First-principles data

| Crystal | Case | Functional | Remark | ¹⁷O NMR quadrupolar coupling parameter C_Q [MHz] |
|---|---|---|---|---|
| amorphous InGaZnO4 cooled from the melt at 3 K/ps | O atom (bonded to 2 In and 2 Zn at 1.97 to 2.19 Å), defect-free, quenched sample 7 | LAK on r2SCAN geometries | such values missed their lab check; a learned potential made the glass | 2.72 |